According to DFT (HSE06), the cadmium iron fluoride CdFeF4 (C2/c, monoclinic) (start: HSE06) has a HSE06 starting-point band gap for G0W0 of 2.06 eV. According to DFT (HSE06), Mn3HF5 (Pmn2_1, orthorhombic) (start: HSE06) has a HSE06 starting-point band gap for G0W0 of 4.93 eV.